{"formula": "platinum(IV) sulfide", "sg": "P3̄m1", "case": "-1.6% [11̄00] uniaxial strain", "xc": "PBE+D3(BJ)", "E_strained − E_unstrained [meV per atom]": 2.390, "uniaxial tensile stress (negative in compression) [GPa]": -2.729}